Ru-site P at the [1-10] symmetric tilt Σ3 (112) grain boundary in CsCl-type RuAl, area per solute atom of 0.87 nm²
functional: RPBE
remark: not checked against measurements
segregation energy from a substitutional site in bulk RuAl (negative if bound) (most stable site): -1.00 eV